DFT results

crystal & symmetry & case & experiment & method & mean density of states in a window of roughly ±0.2 eV centred on E_F [states/eV per atom] & mean magnitude of the group velocity on the Fermi surface [10⁵ m/s] & spin polarization around the Fermi energy [%] & highest spin magnetic moment among all atomic sites [μ_B] & orbital moment of the most magnetic element [μ_B] & E(ε) − E(0) [meV/atom] \\
\hline
MnPd2In & #225 & +2% biaxial strain in the (001) plane & unstrained MnPd2In (cubic, Fm-3m): ordered moment = 4.3 μB (for Mn, 4.2 K) & DFT (r2SCAN) & 0.431 & 8.080 & -19.28 & 4.317 & 0.006 & 2.610 \\